Calculations on Au8Al2Ge (C2/m) with r²SCAN yield an interband ε2 (0.5 eV) of 107, an interband ε2 (0.75 eV) of 97, an interband ε2 (1 eV) of 69, an interband ε2 (1.25 eV) of 49, an interband ε2 (1.5 eV) of 35 and an interband ε2 (2 eV) of 20.
With r²SCAN, we obtain for Y2MgAg3 (P-3m1, no. 164) an interband ε2 (0.5 eV) of 115, an interband ε2 (0.75 eV) of 39, an interband ε2 (1 eV) of 16, an interband ε2 (1.25 eV) of 11, an interband ε2 (1.5 eV) of 9.3 and an interband ε2 (2 eV) of 8.2.